{"compound": "CaMg₃C₄O₁₂", "space_group": "R32", "system": "Se substitutional on O (site 2 of 3), 1 in 24", "method": "PBEsol", "ΔE_sub [eV]": 5.37}
{"compound": "CaAu₂Al", "space_group": "P6₃/mmc", "system": "Hf substitutional on Ca, 1 in 8", "method": "mBEEF", "ΔE_sub [eV]": 1.06}
{"compound": "Sc₂ZrCoCu₂Al₃", "space_group": "Amm2", "system": "(0 1 0) slab, 11.3 Å film", "method": "HISS", "WF [eV]": 3.31}
{"compound": "TiCoSn", "space_group": "Pnma", "system": "(010) surface, 8.1 Å film", "method": "HISS", "WF [eV]": 4.20}
{"compound": "Cu₅Sn", "space_group": "F-43m", "method": "vdW-DF3-opt2", "near-Fermi-level density of states (DOS, window half-width ≈ 0.4 eV) [states/eV per atom]": 0.387}
{"compound": "Ir₄Al", "space_group": "I4/m", "system": "(1 1 0) slab, 8.5 Å film", "method": "HSE06", "near-Fermi-level density of states (DOS, window half-width ≈ 0.2 eV) [states/eV per atom]": 0.354}
{"compound": "TiRu2Ge", "system": "(110) film, about 8 Å thick, with Sn for the outermost Ge", "method": "PBEsol", "near-Fermi-level density of states (DOS, window half-width ≈ 0.2 eV) [states/eV per atom]": 0.613}
{"compound": "ordered Ba₀.₅Sr₁.₅NiH₄", "space_group": "Amm2", "method": "vdW-DF3-opt2", "theoretical electronic band gap [eV]": 0.34}